With r2SCAN+rVV10, we obtain for one Re atom on free-standing monolayer 1H-MoS2 with Re in place of one Mo (at the saddle point for penetration through the sheet) a d<sub>min</sub>(Re-Re) of 2.41 Å and an E<sub>def</sub> of the sheet of 6.66 eV.